Computed values

According to r²SCAN, the (10-12) surface of Cs3Bi2V3O12 (P6_3) has a surface energy per unit area of 0.30 J/m^2.

According to r²SCAN+rVV10, the (203) surface of KGaSb4 (Pnma) (remark: may be polar) has a surface energy per unit area of 0.58 J/m^2.

At the r²SCAN level, the (110) surface of Lu2O2(SO4) (C2/c) shows a surface energy per unit area of 1.00 J/m^2.

According to r²SCAN, the (20-21) surface of hexagonal close-packed Al has a surface energy per unit area of 0.93 J/m^2. Experiment gives Al (Fm-3m) a mean surface energy of 0.98 J/m² (solid-vapor surface).

According to r²SCAN, the (210) surface of marcasite FeS2 (NSP calculation) has a surface energy per unit area of 1.51 J/m^2.

According to r²SCAN+U, the (012) surface of CaGeN2 (P212121) has a surface energy per unit area of 1.61 J/m^2.

According to r²SCAN, the (10-14) surface of Sr4Ta3VO12 (R-3) has a surface energy per unit area of 1.19 J/m^2.

According to r²SCAN, the (10-12) surface of LaGa2 (P6/mmm) has a surface energy per unit area of 1.25 J/m^2.